First-principles data

Calculations on Na5Hf2F13 [C2/m] with DFT (r2SCAN) yield an electronic dielectric constant of 2.02, a lowest optical phonon frequency of 53 cm-1, a max. Gamma-point phonon frequency (incl. LO/TO splitting) of 596 cm-1, a largest principal refractive index of 1.43 and a largest principal component of the Born dynamical charge on hafnium of 4.41 e.
With DFT (r2SCAN), we obtain for ScCuAsI [P-3m1] an electronic dielectric constant of 9.84, a frequency of the lowest-lying optic mode at the zone centre of 24 cm-1, a max. Gamma-point phonon frequency (incl. LO/TO splitting) of 277 cm-1 and an average frequency ω_avg of the polar lattice vibrations of 152 cm-1.
Calculations on PbTa2O6 [P4/m] with hybrid DFT (HSE06) yield an electronic dielectric constant of 4.78, a frequency of the lowest-lying optic mode at the zone centre of -87 cm-1 and a max. Gamma-point phonon frequency (incl. LO/TO splitting) of 1002 cm-1.
With DFT (r2SCAN), we obtain for titania [Pnma] an electronic dielectric constant of 6.68, a frequency of the lowest-lying optic mode at the zone centre of 60 cm-1, a max. Gamma-point phonon frequency (incl. LO/TO splitting) of 801 cm-1 and an average frequency ω_avg of the polar lattice vibrations of 270 cm-1. Experiment gives TiO2 (rutile, P42/mnm) an electronic permittivity of 7.
Calculations on K2BeB2O5 [C2] with DFT (r2SCAN) yield an electronic dielectric constant of 2.33, a lowest optical phonon frequency of 66 cm-1, a max. Gamma-point phonon frequency (incl. LO/TO splitting) of 1472 cm-1 and a Pekar factor 1/ε_∞ − 1/ε_0 of 0.254.
Calculations on K4BaV2S8 [Ibam] with DFT (r2SCAN) yield an electronic dielectric constant of 4.46.
With DFT (r2SCAN), we obtain for pyrite-type platinum dinitride an electronic dielectric constant of 17.89, a frequency of the lowest-lying optic mode at the zone centre of 179 cm-1, a max. Gamma-point phonon frequency (incl. LO/TO splitting) of 905 cm-1 and a Pekar factor 1/ε_∞ − 1/ε_0 of 0.0042.
With DFT (r2SCAN), we obtain for MoB2O6 [Cm] an electronic dielectric constant of 3.33.
Calculations on Cs2PbBi2Te5 [R3m] with DFT (r2SCAN) yield an electronic dielectric constant of 11.26.
With DFT (r2SCAN), we obtain for CsGaO2 [C2/c] an electronic dielectric constant of 2.76, a frequency of the lowest-lying optic mode at the zone centre of 13 cm-1 and a max. Gamma-point phonon frequency (incl. LO/TO splitting) of 659 cm-1.
Calculations on Ba4O3(O2) [Pm] with DFT (r2SCAN) yield an electronic dielectric constant of 3.79, a frequency of the lowest-lying optic mode at the zone centre of 50 cm-1, a max. Gamma-point phonon frequency (incl. LO/TO splitting) of 927 cm-1 and an average frequency ω_avg of the polar lattice vibrations of 143 cm-1.
With DFT (r2SCAN), we obtain for BaSnS2 [P21/c] an electronic dielectric constant of 6.28, a frequency of the lowest-lying optic mode at the zone centre of 25 cm-1 and a max. Gamma-point phonon frequency (incl. LO/TO splitting) of 302 cm-1.
Calculations on hexagonal cesium magnesium trichloride [P63/mmc] with DFT (r2SCAN) yield an electronic dielectric constant of 2.61, a frequency of the lowest-lying optic mode at the zone centre of 35 cm-1, a max. Gamma-point phonon frequency (incl. LO/TO splitting) of 380 cm-1 and an average frequency ω_avg of the polar lattice vibrations of 57 cm-1.
With DFT (r2SCAN), we obtain for molybdenum dioxydibromide [Cc] an electronic dielectric constant of 5.33.
With DFT (r2SCAN), we obtain for lutetium orthoniobate [I41/amd] an electronic dielectric constant of 3.89, a frequency of the lowest-lying optic mode at the zone centre of 73 cm-1 and a max. Gamma-point phonon frequency (incl. LO/TO splitting) of 917 cm-1.
With DFT (r2SCAN), we obtain for LiBe2AlS4 [I-4] an electronic dielectric constant of 4.55, a frequency of the lowest-lying optic mode at the zone centre of 179 cm-1, a max. Gamma-point phonon frequency (incl. LO/TO splitting) of 607 cm-1 and an average frequency ω_avg of the polar lattice vibrations of 437 cm-1.